DFT results

α-cristobalite SiO₂(101) with 4.9 Q3 silanols (single Si-OH) per nm², reaction O-WCl4* + ZnEt2 → O-WEtCl3* + ZnEtCl (ligand swap with a co-reactant; following O-H* + WCl5 → O-WCl4* + HCl; the grafted W is bonded to one O and one OH of the surface), 1.63 nm² surface cell; r2SCAN+rVV10; Bader charge of the reacting W atom at the transition state: 2.41 e; Bader charge of the reacting Cl atom at the transition state: -0.56 e; Bader charge of the reacting Zn atom at the transition state: 0.87 e; Bader charge of the reacting C atom at the transition state: -0.47 e
HfO₂(-111) (monoclinic, clean surface), ordered monolayer of the phosphonic acid C7H9O3P (R-PO(OH)2 → RPO3H* + H*, R = benzyl, H* on a surface anion), areal density 2.29 nm⁻², 1-molecule supercell; rev-vdW-DF2 (remark: this kind of calculation missed its lab check; such changes were mostly too negative; protons moved, so the layer isn't quite the equation's product); Φ_coated − Φ_uncoated (step in E_vac at zero band bending): -0.92 eV